FO$_2$Sb [C2/m, #12] was studied in r2SCAN+rVV10, where its bulk modulus equals 54 GPa.
the sodium manganese oxide NaMnO$_4$ [P3$_1$21, #152] was studied in DFT-PBE, where its bulk modulus equals 0 GPa.